Simulation summary

In-Zn-O in the amorphous phase (In:Zn at. ratio 1:1), H atom (neighbours In at 1.76 Å (which has 3 O), Zn at 2.09 Å (4 O); nearest O at 2.40 and 2.58 Å) at an O vacancy with one H 2.7 Å away (charge 0; as H on metal; the missing O was bonded to 2 In and 1 Zn; the metals nearest to the vacant site are In at 1.7 Å, Zn at 2.1 Å, In at 2.2 Å, In at 3.1 Å and Zn at 3.7 Å); HSE06 on r2SCAN geometries (remark: not checked against measurements; a learned potential made the glass; this form is never the stable one in HSE06); ¹H isotropic hyperfine coupling constant: 229 MHz; smallest-magnitude principal value of the ¹H hyperfine tensor: 227 MHz; ¹H HFCC (intermediate-magnitude principal component): 230 MHz; largest-magnitude eigenvalue of the ¹H hyperfine matrix: 230 MHz
low-density a-InGaZnO$_{4}$ (ρ = 4.75 g/cm³), H atom (neighbours Ga at 1.57 Å (which has 3 O), In at 2.17 Å (5 O); nearest O at 2.54 and 2.72 Å) at an O vacancy with one H 3.6 Å away (charge 0; as H on metal; the missing O was bonded to 1 In, 2 Ga and 1 Zn; the metals nearest to the vacant site are Ga at 1.8 Å, Zn at 2.7 Å, Ga at 3.0 Å, Ga at 3.4 Å and Ga at 3.7 Å); HSE06 on r2SCAN geometries (remark: not checked against measurements; a learned potential made the glass; this form is never the stable one in HSE06); ¹H isotropic hyperfine coupling constant: 7.4 MHz; smallest-magnitude principal value of the ¹H hyperfine tensor: 6.1 MHz; ¹H HFCC (intermediate-magnitude principal component): 6.5 MHz; largest-magnitude eigenvalue of the ¹H hyperfine matrix: 9.7 MHz